Calculated properties

formula & space group & case & functional & remark & result \\
\hline
cubic scandium(III) oxide & - & interstitial Ni atom & DD-RSH-CAM & a lower state may be missing; less sure for a partly filled d or f shell; the host's gap may be too wide; this method missed its lab check & trap level Et − Ev (1+/2+) 5.05 eV; trap depth Ec − Et (1+/2+) 2.23 eV; trap level Et − Ev (0/1+) 6.27 eV; trap depth Ec − Et (0/1+) 1.00 eV \\
monoclinic ZrO2 & P21/c & Ge on Zr's site next to Ta on Zr's site, charge 0, spin 1/2, about C1 symmetry, nucleus: Zr with 7 O at 2.05 to 2.28 Å, 3.65 Å from the atom with the most spin & DD-PBE0 on HSE06 geometries & this charge is never the stable one & integrated spin magnetization in the atom's Voronoi volume 0.012 electrons \\
gas-phase DEA channel V(NCO)₄ + e⁻ → V(NCO)₃ + NCO⁻ & - & - & r2SCAN-D4//ωB97X-D3(BJ) & not checked against measurements; a structure keeps a stray imaginary mode & thermochemical threshold Eth(0 K) 0.29 eV \\
H₂O* + F* → HF* + OH* on Ir(211) (12.8 F/nm² precoverage) & - & 1.09 nm² of surface per periodic cell & r2SCAN+rVV10//rev-vdW-DF2 & not checked against measurements; the layer rearranges into a higher form than its reference, and a lower one may exist; an adsorbed state may be short-lived & ΔE of reaction with adsorbates at infinite separation -0.32 eV \\
gas-phase ion-pair formation e⁻ + IrCp(vtms) → IrCp⁻ + SiMe3(vinyl)⁺ + e⁻ & - & vtms: vinyltrimethylsilane & ωB97M-V//ωB97X-D3(BJ) & not checked against measurements & thermochemical threshold Eth(0 K) 11.39 eV \\
AbbA-BccB-CaaC-AbbA-stacked 4-layer InSe & - & stacking sequence read from the bottom up, capital letters denote anions & optB86b-vdW & not checked against measurements; sensitive to the choice of valence shells & interlayer binding energy per van der Waals gap 18.83 meV/Å^2 \\
magnesium monoxide (MgO) & - & complex formed by a B substitutional on Mg and a B substitutional on Mg, charge -1, spin 1/2, about C2v symmetry, nucleus: Mg with 6 O at 1.91 to 2.14 Å, 4.4 Å from the atom with the most spin, mean of 2 alike & HSE & the isotropic part lacks core polarization & ²⁵Mg principal hyperfine coupling constant of smallest magnitude -4.85 MHz; ²⁵Mg A-tensor eigenvalue ranked second by absolute value -4.86 MHz; ²⁵Mg HFC principal component Aii (largest in magnitude) -6.04 MHz \\
a bilayer of ZrSSe (S-Zr-Se from the bottom) in AbC BcA stacking & - & sites lettered from the bottom, anions in capitals & r2SCAN+rVV10 & not checked against measurements & E_rel (reference: AbC AbC stacking) 23.44 meV per unit cell; electrostatic potential offset between vacuum plateaus (top minus bottom) -165.9 mV; areal density of electrons transferred from the bottom to the top layer 0.80 ×10¹² cm⁻² \\
interstitial O near the HfO₂/GaN(0001) interface & - & 0.5 Å into the GaN from interface 1, the Ga face, (0001), of GaN against HfO2, bonded to 4 Ga at charge +1, bonded to 1 Ga + 1 Hf + 1 N at charge 0 & HISS & one site in one model; includes a wider rearrangement of the stack; the defect moves or rebonds away from this site; its depth differs with its charge; the same calculation in HSE06 missed its lab check & (+1/0) charge transition level above the VBM of GaN 1.74 eV \\
CHNH2 adsorbed on Al-terminated NiAl(100) & - & - & r2SCAN+rVV10//rev-vdW-DF2 & the same calculation in rev-vdW-DF2 missed its lab check & reaction energy to form it from the gases CH₄, NH₃ and H₂ 0.34 eV \\
a-In-Ga-O (cation ratio In:Ga = 2:1) & - & In atom (bonded to 6 O; to 5 O without the defect; 3.63 Å from the defect) at an O vacancy (charge +2; the missing O was bonded to 4 In; nearest metals In at 2.2 Å, In at 2.3 Å, In at 2.3 Å, In at 2.5 Å and In at 3.6 Å) & HSE06 on r2SCAN geometries & such values missed their lab check, which had only other elements; a learned potential made the glass & ¹¹⁵In NMR quadrupolar coupling parameter C_Q 224 MHz \\
amorphous InGaZnO4 of low density (4.75 g/cm³) & - & O atom (neighbours Ga at 1.82 Å (which has 4 O), Zn at 1.86 Å (3 O), Zn at 1.88 Å (3 O); 3.32 Å from the defect) at an O vacancy (charge 0; the missing O was bonded to 1 In, 1 Ga and 1 Zn; nearest metals In at 1.7 Å, Ga at 1.7 Å, Zn at 2.4 Å, Ga at 3.0 Å and Zn at 3.7 Å), 1 eV broadening, energy scale calibrated to ZnO's measured peak & r2SCAN with a full core hole & such values missed their lab check; a learned potential made the glass & photon energy at which the O K-edge absorption cross section first reaches 0.25 Mb 532.58 eV; O K-edge XAS centroid (528–548 eV) 538.78 eV; O K-edge NEXAFS peak position (1st of 3) 534.2 eV; O K-edge XAS peak position (peak 2 of 3) 537.0 eV; energy of the 3rd of 3 peaks in the O K-edge XAS spectrum 543.2 eV \\
antimonselite (antimony(III) selenide) & - & Ge substitutional on Se, 4c Wyckoff site, 3 Sb neighbors, mean distance 2.87 Å & HSE & - & d_min(Ge–Se), q = +4 2.49 Å; displacement of Ge from the lattice site in charge state +4 1.78 Å; d_min(Ge–Se), q = +2 2.41 Å; displacement of Ge from the lattice site in charge state +2 0.58 Å; d_min(Ge–Se), q = 0 2.57 Å; displacement of Ge from the lattice site in charge state 0 0.72 Å \\
α-cristobalite SiO2(101) with 4.9 single silanols per nm² & - & C atom (in C2H6Al; bonded to 3 H and C) of the adsorbed product of the step O-AlEt2* → O-AlHEt* + CH2=CH2 (earlier: AlEt3 monomer binds at O-H and loses Et as C2H6), coverage 0.61 per nm² & r2SCAN ΔSCF on r2SCAN+rVV10 geometries & not checked against measurements; the product may have lower forms & C 1s binding energy shift relative to C bonded to 3 H and C in gas-phase AlEt3 -0.70 eV; initial-state part of the C 1s binding-energy shift relative to C bonded to 3 H and C in gas-phase AlEt3 -0.10 eV; final-state relaxation contribution to the C 1s core-level binding-energy shift vs. gaseous AlEt3 (C bonded to 3 H and C) -0.60 eV \\
cobalt metal (Co) & P6₃/mmc, no. 194 & step running along the [0001] direction on the (101̄0) facet, one-layer step derived from non-reconstructed vicinal (41̄3̄0), 8.6 Å terraces capped by a narrowly spaced plane pair, energetically preferred edge termination at the PBEsol level, its lowest-coordination site being Co with 7 nearest neighbors & GGA-PBEsol & - & decrease in step formation energy per step period upon structural relaxation 55 meV; broken-bond count per step-edge repeat length (terrace contribution subtracted, neighbour cut-off 2.92 Å) 3; period along the step edge 3.96 Å; h_step 2.13 Å \\
Cl on O's site in amorphous In2O3 & - & - & r²SCAN & a learned potential made the glass; not checked against measurements; a lower hop is often missed; one hop doesn't show how mobile it is & site-to-site σ of the lowest single-hop barrier, Cl moving in charge state +1 0.34 eV \\
amorphous Al₂O₃ film on amorphous InGaZnO₄ & - & added S atom (bonded to 1 O at 1.64 Å and 2 Al at 2.35 to 2.45 Å; 5.6 Å into the amorphous Al2O3 from the interface) at an O vacancy with added S (charge +2; 5.6 Å into the amorphous Al2O3 from the interface) in a stack & HSE06 ΔSCF & atoms' shifts narrowly missed their lab check; one small model of the interface; includes a wider rearrangement of the stack & core-level S 2p3/2 binding energy (on a scale that puts the mean O 1s line of the amorphous Al2O3 at 531 eV, calibrated to one measured line of each element) 164.60 eV \\
a-In-Zn-O (cation ratio In:Zn = 2:1) & - & In atom (bonded to 6 O; 2.90 Å from the defect) at interstitial H (charge +1; as a hydroxyl; nearest metals In at 2.6 Å, In at 2.7 Å, In at 2.7 Å, Zn at 2.8 Å and In at 2.9 Å) & r²SCAN & such values missed their lab check, which had only other elements; a learned potential made the glass; includes a lasting rearrangement of the glass & ¹¹⁵In NMR quadrupolar coupling parameter C_Q -84 MHz; η (EFG) 0.49 \\
OH/H-terminated Si(100)-(2×1) (one of each per dimer, all OH on the same side of the dimer row) & - & band of the rock of CH3 bonded to Si (mixed with the antisymmetric Si-C stretch of CH3 bonded to Si; the 3rd highest in wavenumber of 3 such; 3 modes per cell) at the reacting site after the step O-H* + SiMe3(NMe2) → O-SiMe3* + HNMe2, cell covering 1.2 square nanometres & r2SCAN+rVV10 & not checked against measurements; the product may have lower forms & IR band intensity per simulation cell (electric field along the surface normal) 0.2 km/mol \\
niobium(III) nitride (NbN) & P6̄m2, no. 187 & vacancy-assisted Cd migration, occupying the Nb lattice site, associated with a missing Nb atom & PBEsol on r2SCAN geometries & not checked against measurements; activation energies built on it missed their lab check & barrier to migration parallel to the (001) plane 3.08 eV; upper-bound activation energy for migration in three dimensions 3.63 eV; E_saddle,max (solute hops) − E_min (solute–vacancy pair) 1.36 eV \\
near-interface Si dangling bond (two C and one O back-bonds) at SiO₂/3C-SiC(001) & - & 0.8 Å into the 3C-SiC from interface 1, total charge 0, reaction: Si• + H2 → Si-H + H & r²SCAN & one path at one site in one model; the reactants have a lower arrangement; the products have a lower arrangement; only H's modes are counted; the same calculation in HSE06 missed its lab check & zero-point energy of the transition state minus that of the reactant state, with hydrogen -0.147 eV; zero-point energy correction to the forward activation energy, with deuterium -0.104 eV; change in reverse barrier height due to zero-point energy, H case -0.031 eV; change in reverse barrier height due to zero-point energy, D case -0.022 eV; zero-point energy contribution to ΔE of reaction, with hydrogen -0.117 eV; zero-point energy contribution to ΔE of reaction, with deuterium -0.082 eV \\
intermediate formed when VOCl₃ undergoes gas-phase ligand exchange with AlH(CH₃)₂ to yield VH(O)Cl₂ and Al(CH₃)₂Cl & - & off-path singlet with both the original and the newly formed bonds & ωB97X-D3(BJ) & - & V–Cl distance (bond broken in the reaction) 2.39 Å; Mayer bond order of the V–Cl bond broken in the reaction 0.63; Al–H distance (bond broken in the reaction) 1.75 Å; Mayer bond order of the Al–H bond broken in the reaction 0.32; d(V–H) for the bond formed by the reaction 1.69 Å; Mayer bond order of the V–H bond formed in the reaction 0.62 \\
gaseous MgCp(NEt2) & - & name: (cyclopentadienyl)(diethylamido)magnesium & ωB97M-V//ωB97X-D3(BJ) & - & nitrogen 2p content of the orbital vacated by vertical electron removal 76 %; hydrogen 1s content of the orbital vacated by vertical electron removal 18 %; rms radius of the hole orbital for vertical ionization 1.6 Å \\
gas-phase oxidative addition CoCp(CO) + HBr → CoHCpBr(CO) & - & - & collision-limit rate theory on CCSD(T)//ωB97X-D3(BJ) & the same calculation in ωB97M-V missed its lab check on rates; no saddle was found, and the real rate may be far lower; a species has a lower, rearranged form; needs a change of spin, so may be far slower; another path, which needs no crossing of spins, may set the rate; may be far slower at low pressure & log10 of the upper limit to the high-pressure rate constant (cm³ molecule⁻¹ s⁻¹) for the singlet pathway at 100 °C -9.5; log10 of the upper limit to the high-pressure rate constant (cm³ molecule⁻¹ s⁻¹) for the singlet pathway at 200 °C -9.5; log10 of the upper limit to the high-pressure rate constant (cm³ molecule⁻¹ s⁻¹) for the singlet pathway at 300 °C -9.4; log10 of the upper limit to the high-pressure rate constant (cm³ molecule⁻¹ s⁻¹) for the singlet pathway at 400 °C -9.4 \\
slab model of the monoclinic Hf₀.₅Zr₀.₅O₂ (001) surface (P21/c, free-standing, 6 cation layers) & - & Hf and Zr in alternate planes, 2×1 cell, bare, doped with 1 Be for Hf and 1 O vacancy per 53 Å² cell, dopants in the second cation layer at the face with the lower vacuum level before doping & r2SCAN+rVV10 & not checked against measurements & E_sol per Be (wurtzite BeO → monoclinic HfO₂) 1.723 eV per Be; vacuum-level shift on doping at the face where the level was initially higher minus that at the face where it was initially lower -0.50 eV \\
4H-SiC(0001), with one H on each top Si atom & - & reaction Si-H* + WF6 → Si-WF5* + HF (ligand exchange on a hydrogen-ended surface), 0.98 nm² cell & RPBE//r2SCAN+rVV10 & not checked against measurements; on the hexagonally stacked one of this polytype's two terraces & E_ads before reaction (negative = bound) 0.11 eV; net energy change from isolated reactants to isolated products 2.88 eV; reaction energy from isolated reactants to adsorbed products (before desorption) 3.41 eV; desorption energy of the gas-phase product -0.53 eV \\
gaseous Sn(C10H20NO3)(OtBu) (C10H20NO3 has SMILES CC(C)([O-])CN(CC[O-])CC(C)(C)[O-]) & - & from the crystal structure (P21/c, Z = 8, primitive cell) & rev-vdW-DF2 & - & dipole moment μ 5.96 D; Sn-O bond length (avg.) 2.013 Å; Sn-N bond length (avg.) 2.401 Å \\
amorphous In-Ga-Zn oxide (In:Ga:Zn = 1:1:4) & - & Zn atom (bonded to 5 O; 3.84 Å from the defect) at interstitial H (charge -1; as H on metal; nearest metals Zn at 1.7 Å, In at 2.0 Å, Zn at 2.8 Å, In at 3.3 Å and Zn at 3.4 Å) & HSE06 on r2SCAN geometries & such values missed their lab check; a learned potential made the glass; usually not the lowest form at this charge & C_Q (e²qQ/h) of ⁶⁷Zn -19.2 MHz \\
product complex of the gas-phase abstraction Rh(C2H4)2(acac) + O → Rh(CH3C(O)CHC(CH2)O)(C2H4)2 + OH & - & triplet; acac: acetylacetonate & ωB97X-D3(BJ) & - & S − S(separated reactants) at 298 K and 1 bar -116.2 J/(mol K); internuclear distance R(Rh–O) of the additional bond between the two reactant fragments 2.10 Å; Rh-O Mayer bond order (extra bond between the reactants) 0.85; sum of Hirshfeld atomic charges Σq over the fragment from reactant 1 0.44 e; fragment spin population of reactant 1 1.75 \\
MoC & P-6m2 & Cd on Mo's site, rich limits set by the pure elements or spontaneous vacancies, ignoring other compounds & RPBE on r2SCAN geometries & not checked against measurements & solution energy of Cd under Mo-rich conditions, relative to bulk Cd 5.37 eV; solution energy of Cd under C-rich conditions, relative to bulk Cd 5.01 eV \\
amorphous In-Ga-Zn-O (In:Ga:Zn = 2:1:3) & - & O atom (of a hydroxyl; neighbours Zn at 2.01 Å (which has 4 O), Ga at 2.19 Å (5 O), In at 2.21 Å (6 O); H at 0.980 Å; 0.98 Å from the defect) at interstitial H (charge +1; as a hydroxyl; nearest metals Zn at 2.3 Å, In at 2.3 Å, Zn at 2.4 Å, Ga at 2.7 Å and Zn at 3.0 Å), convolved with a 1 eV broadening function, energies calibrated on the observed peak of ZnO & LAK with a full core hole on r2SCAN geometries & not checked against measurements; a learned potential made the glass & X-ray absorption cross-section σ at O K-edge peak 1 of 4 0.97 Mb; O K-edge absorption cross section at the 2nd of 4 peaks 0.96 Mb; O K-edge XANES intensity at the top of peak 3 of 4 (as a cross section) 0.97 Mb; absolute height of the 4th of 4 oxygen K-edge XAS peaks 0.45 Mb \\
the reaction Rh(hfac)(CO)2(g) + 5/2 O2(g) → Rh(s) + 5/2 CF2O(g) + 2 CO2(g) + 5/2 CO(g) + HF(g) & - & hfac: hexafluoroacetylacetonate & RPBE//rev-vdW-DF2 & this method missed its lab check, putting depositions too far uphill & electronic reaction energy ΔEr -9.02 eV; reaction Gibbs energy at 200 °C with all gaseous species at partial pressures of 1 bar -12.56 eV; reaction Gibbs energy at 300 °C with all gaseous species at partial pressures of 1 bar -13.24 eV; reaction Gibbs energy at 400 °C with all gaseous species at partial pressures of 1 bar -13.92 eV \\